Calculated properties

We ran r²SCAN+rVV10 on a film of Li2O (111) [Fm-3m] on Ba3P2O8 (0001) [R-3m] and found that its W_sep is 0.528 J m⁻², its shortest nearest-neighbour distance across the interface is 2.16 Å and its interface dipole is 0.916 eV. When a film of CuGaTe2 (110) [I-42d] on PbS (110) [Fm-3m] is calculated with r²SCAN+rVV10, the W_sep is 0.852 J m⁻², the shortest nearest-neighbour distance across the interface is 2.28 Å and the interface dipole is 0.707 eV. We ran r²SCAN+rVV10 on a film of ZrMo2 (111) [Fd-3m] on ThIr5 (0001) [P6/mmm] and found that its W_sep is 7.20 J m⁻², its shortest nearest-neighbour distance across the interface is 2.60 Å and its work function of ZrMo2 minus that of ThIr5 is -1.87 eV. We ran r²SCAN+rVV10 on a film of RuAl (110) [Pm-3m] on Mo (110) [Im-3m] and found that its W_sep is 5.16 J m⁻², its shortest nearest-neighbour distance across the interface is 2.43 Å and its work function of RuAl minus that of Mo is 0.152 eV. We ran r²SCAN+rVV10 on a film of Mg2Si (110) [Fm-3m] on RbNdO2 (10-14) [R-3m] and found that its W_sep is 0.839 J m⁻², its shortest nearest-neighbour distance across the interface is 1.96 Å and its interface dipole is 2.74 eV. When P63/mmc V2AlC(0001) on I4/m Ga2Te5(121) is calculated with r²SCAN+rVV10 (remark: this method failed a lab check: work of separation), the W_sep is 3.20 J m⁻². We ran r²SCAN+rVV10 on a film of RbBr (100) [Fm-3m] on Ba3P2O8 (0001) [R-3m] and found that its W_sep is 0.385 J m⁻², its shortest nearest-neighbour distance across the interface is 3.08 Å and its interface dipole is 0.851 eV. We ran r²SCAN+rVV10 on a film of HfTe2 (0001) [P-3m1] on La (111) [Fm-3m] and found that its W_sep is 1.71 J m⁻², its shortest nearest-neighbour distance across the interface is 3.10 Å and its work function of HfTe2 minus that of La is 1.42 eV. When a film of CdTe (110) [F-43m] on CdS (110) [F-43m] is calculated with r²SCAN+rVV10, the W_sep is 0.295 J m⁻², the shortest nearest-neighbour distance across the interface is 2.56 Å and the interface dipole is -0.342 eV. We ran r²SCAN+rVV10 on I-42d MgSiAs2(110) on Pnma SrCO3(100) and found that its W_sep is 0.758 J m⁻², its shortest nearest-neighbour distance across the interface is 1.74 Å and its interface dipole is 1.06 eV. In experiments on Ag on SiO2, the work of adhesion is 0.174 J/m² (1373 K, liquid metal, in He-5%H2, sessile drop). When Ag(001) on SiO2(0001) (quartz structure) is calculated with r²SCAN+rVV10 (remark: this method failed a lab check: a work of adhesion's change between two substrates), the W_sep is 0.320 J m⁻², the effective work of adhesion min(W_sep, 2γ_metal) is 0.315 J m⁻² and the wetting angle is 139 °. When a film of MgSe (100) [Fm-3m] on GaAs (110) [F-43m] is calculated with r²SCAN+rVV10, the W_sep is 0.563 J m⁻², the shortest nearest-neighbour distance across the interface is 2.66 Å and the interface dipole is -0.923 eV. We ran r²SCAN+rVV10 on a film of YAg (110) [Pm-3m] on MnPt (110) [P4/mmm] and found that its W_sep is 3.10 J m⁻², its shortest nearest-neighbour distance across the interface is 2.66 Å and its work function of YAg minus that of MnPt is -1.22 eV. When a film of GeTe (111) [Fm-3m] on ZnGeO3 (0001) [R-3] is calculated with r²SCAN+rVV10, the W_sep is 0.521 J m⁻², the shortest nearest-neighbour distance across the interface is 2.09 Å and the interface dipole is 0.469 eV. When Fm-3m Pt(111) on R-3c CaCO3(10-14) is calculated with r²SCAN+rVV10 (remark: this method failed a lab check: work of separation), the W_sep is 0.763 J m⁻². When a film of TiN (100) [Fm-3m] on K2PtCl6 (100) [Fm-3m] is calculated with r²SCAN+rVV10 (remark: this method failed a lab check: work of separation), the W_sep is 1.04 J m⁻². We ran r²SCAN+rVV10 on a film of MoGe2 (001) [Pnma] on W (110) [Im-3m] and found that its W_sep is 4.33 J m⁻², its shortest nearest-neighbour distance across the interface is 2.45 Å and its work function of MoGe2 minus that of W is -0.743 eV. We ran r²SCAN+rVV10 on a film of Ag3Sn (100) [Pmmn] on V2GaC (0001) [P63/mmc] and found that its W_sep is 3.60 J m⁻², its shortest nearest-neighbour distance across the interface is 2.84 Å and its work function of Ag3Sn minus that of V2GaC is -0.324 eV. When a film of Y2C (10-14) [R-3m] on ScAlO3 (100) [Pnma] is calculated with r²SCAN+rVV10 (remark: this method failed a lab check: work of separation), the W_sep is 1.51 J m⁻². When Im-3m Li(110) on Cmcm HfGe2(021), fit 3 is calculated with r²SCAN+rVV10, the W_sep is 1.81 J m⁻², the shortest nearest-neighbour distance across the interface is 2.47 Å and the work function of Li minus that of HfGe2 is -1.43 eV. We ran r²SCAN+rVV10 on a film of ZrN (100) [Fm-3m] on BaTe2 (112) [I4/mcm] (remark: this method failed a lab check: work of separation) and found that its W_sep is 1.10 J m⁻². When P63mc CdSe(10-10) on Pa-3 MgTe2(100) is calculated with r²SCAN+rVV10, the W_sep is 0.412 J m⁻², the shortest nearest-neighbour distance across the interface is 2.77 Å and the interface dipole is 0.302 eV. When a film of Cu2SnTe3 (010) [Imm2] on GeAsSe (001) [Pnna] is calculated with r²SCAN+rVV10 (remark: this method failed a lab check: work of separation), the W_sep is 0.206 J m⁻². We ran r²SCAN+rVV10 on a film of HoTe (100) [Fm-3m] on AlGaN2 (010) [Pmc21] [wurtzite (10-10)] (remark: this method failed a lab check: work of separation) and found that its W_sep is 1.65 J m⁻². We ran r²SCAN+rVV10 on a film of Nd2S3 (101) [Pnma] on GaAs (110) [F-43m] and found that its W_sep is 0.586 J m⁻², its shortest nearest-neighbour distance across the interface is 2.40 Å and its interface dipole is -0.739 eV. When a film of Zr3Al3C5 (0001) [P63/mmc] on In (101) [I4/mmm], lattice match 2 is calculated with r²SCAN+rVV10, the W_sep is 1.71 J m⁻², the shortest nearest-neighbour distance across the interface is 2.76 Å and the work function of Zr3Al3C5 minus that of In is -1.13 eV. When a film of Cs2PtCl6 (111) [Fm-3m] on InSe (0001) [P63/mmc] is calculated with r²SCAN+rVV10, the W_sep is 0.198 J m⁻², the shortest nearest-neighbour distance across the interface is 3.55 Å and the interface dipole is -0.286 eV. When Pb (001) bonded to MgF2 (100) is calculated with r²SCAN+rVV10 (remark: this method failed a lab check: a work of adhesion's change between two substrates), the W_sep is 0.220 J m⁻², the effective work of adhesion min(W_sep, 2γ_metal) is 0.224 J m⁻² and the wetting angle is 121 °. When Pm-3m SmRh(111) on Pnma SrCaGe(001) is calculated with r²SCAN+rVV10 (remark: this method failed a lab check: work of separation), the W_sep is 1.96 J m⁻². We ran r²SCAN+rVV10 on a film of Hf2S (0001) [P63/mmc] on WC (10-10) [P-6m2] and found that its W_sep is 5.55 J m⁻², its shortest nearest-neighbour distance across the interface is 2.12 Å and its work function of Hf2S minus that of WC is -1.01 eV. We ran r²SCAN+rVV10 on a film of PtO2 (100) [Pnnm] on GaAs (110) [F-43m] and found that its W_sep is 2.06 J m⁻², its shortest nearest-neighbour distance across the interface is 1.84 Å and its interface dipole is 1.70 eV. We ran r²SCAN+rVV10 on a film of FePt (101) [P4/mmm] on PdCoO2 (01-12) [R-3m] and found that its W_sep is 2.46 J m⁻², its shortest nearest-neighbour distance across the interface is 1.90 Å and its work function of FePt minus that of PdCoO2 is -0.269 eV.